crystal & system & method & remark & activation barrier from reactants adsorbed at infinite separation [eV] \\
\hline
Rh(hfac)(ads) + H(ads) → Rh(ads) + Hhfac(ads) on Rh(100) & Hhfac: hexafluoroacetylacetone (enol), hfac: hexafluoroacetylacetonate & optB88-vdW//rev-vdW-DF2 & the same calculation in rev-vdW-DF2 missed its lab check; a bond is so stretched that an adsorbate may be little more than its pieces & 1.18 \\
reaction Ru(C2H5)Cp(CO)2* + O* → Ru(cyclo[CCHCHCHCH])(C2H5)(CO)2* + OH* on Ru(0001) precovered with 7.5 O per nm² & in-plane cell area 1.59 nm² & rev-vdW-DF2 & this method missed its lab check on clean surfaces' barriers; an adsorbed state may be short-lived & 0.83 \\
reaction Pt(CH2CHCH2)2* + O* → Pt(CH2CHCH2)* + CH2CH(CH2)O* on the Pt(111) surface & - & rev-vdW-DF2 & this method missed its lab check; a much lower path may exist; only an estimate, as no saddle converged & 2.33 \\
reaction Cu(hfac)* + H* → Cu* + Hhfac* on Al/Cu-terminated η2-CuAl(001) (axes b < c < a) & Hhfac: hexafluoroacetylacetone (enol), hfac: hexafluoroacetylacetonate & r²SCAN+rVV10//rev-vdW-DF2 & the same calculation in rev-vdW-DF2 missed its lab check; the saddle is only one stage's, and another may be higher; DFT didn't follow the whole path & 1.51 \\
Ru(C2H5)Cl(CO)3* + H* -> RuCl(CO)3* + C2H6* on Al/Ru-terminated RuAl (110) & - & rev-vdW-DF2 & this method missed its lab check; a ligand is bound by another atom than usual & 2.10 \\
reaction Ir(EtCp)(cod)* + O* → Ir(cod)* + cyclo[C(CH2CH3)(O)CHCHCHCH]* on Ir(211) & cod: 1,5-cyclooctadiene & rev-vdW-DF2 & this method missed its lab check; an adsorbate's ring lies on the surface, and has nearly left its metal; the saddle is only one stage's, and another may be higher; the barrier may be far too high, as the path may not begin at the reactant's lowest pose; DFT didn't follow the whole path & 1.98 \\
surface reaction ZrCl4* + AlI2* → AlClI2* + ZrCl3* on an Al-terminated (110) slab of D0_23 ZrAl3 & - & optB88-vdW//rev-vdW-DF2 & the same calculation in rev-vdW-DF2 missed its lab check; close to its periodic image, so may depend on the cell's size & 1.10 \\